| crystal | space group | system | functional | work function [eV] |
|---|---|---|---|---|
| Co1 Fe4 | I4/mmm | (001) facet, 7.1 Å thick film | AM05 | 3.39 |